First-principles data

[DFT-PBE] rhombohedral CdZnSnGeO6 (R3, no. 146), neutral Sn self-interstitial, relative to the pure elements, supercell of 40 atoms: formation energy = 2.9 eV
[DFT (LDA)] orthorhombic ordered Hf0.5Zr0.5O2 (Pmn21, no. 31), neutral antisite Zr on the Hf sublattice, relative to the pure elements, supercell of 24 atoms (remark: doubtful: it includes the strain energy of another functional's geometry): formation energy = 0.3 eV
[DFT-PBE] Ruddlesden–Popper Sr3Ti2O7, neutral vacancy on the O sublattice (site 3 of 3), relative to the pure elements, supercell of 48 atoms: formation energy = 4.9 eV
[DFT-PBE] hexagonal Sc2GaBi3 (P-6m2, no. 187), neutral Ga self-interstitial, relative to the pure elements, supercell of 24 atoms: formation energy = 0.3 eV
[DFT-PBE] tetragonal LuRu2Si2 (I4/mmm, no. 139), neutral antisite Lu on the Ru sublattice, relative to the pure elements, supercell of 25 atoms: formation energy = 2.7 eV
[DFT (LDA)] monoclinic ScTaS6 (Pm, no. 6), neutral vacancy on the Sc sublattice, relative to the pure elements, supercell of 32 atoms (remark: doubtful: it includes the strain energy of another functional's geometry): formation energy = 7.0 eV
[DFT-PBEsol] tetragonal CuO (P42/mmc, no. 131), neutral vacancy on the O sublattice, 32-atom host supercell, O-rich regime (remark: doubtful): formation energy = 2.2 eV
[DFT-PBEsol] rhombohedral IrCoSi4 (R-3m, no. 166), neutral antisite Si on the Co sublattice, relative to the pure elements, supercell of 24 atoms: formation energy = 2.6 eV
[DFT-PBEsol] Al6P5As (Pm), neutral P vacancy (site 3 of 5), 24-atom cell, from the pure elements: formation energy = 3.9 eV
[DFT-PBEsol] tetragonal Cs2SnBrClI4 (I4mm, no. 107), neutral Cl self-interstitial, relative to the pure elements, supercell of 36 atoms: formation energy = 0.6 eV
[MACE-MPA-0 (machine-learned potential)] Hf2Ti2CN3 (Pmm2), neutral Ti vacancy (next to 2 C and 4 N), 32-atom cell, from the pure elements: formation energy = 4.1 eV
[DFT-r2SCAN] trigonal ordered MoS0.25Te1.75 (P3m1, no. 156), neutral vacancy on the Mo sublattice (site 4 of 4), relative to the pure elements, supercell of 36 atoms (remark: doubtful: it includes the strain energy of another functional's geometry): formation energy = 3.5 eV
[SevenNet-l3i5 (machine-learned potential)] AlGa5Se6, neutral vacancy on the Ga sublattice (site 3 of 3) in a sheet, relative to the pure elements, supercell of 36 atoms: formation energy = 2.0 eV
[DFT-PBE] Ge3Si (P-1), neutral Si-on-Ge antisite (site 1 of 3), 32-atom cell, Ge-rich (remark: doubtful: it includes the strain energy of another functional's geometry): formation energy = -0.3 eV
[PBE+D3(BJ)] In5GaAs5Sb (P3m1), neutral Ga-on-In antisite (site 5 of 5), 48-atom cell, from the pure elements (remark: doubtful: it includes the strain energy of another functional's geometry): formation energy = -0.2 eV
[DFT-PBEsol] cubic RuCuAl (F-43m, no. 216), neutral vacancy on the Ru sublattice, relative to the pure elements, supercell of 24 atoms: formation energy = -0.7 eV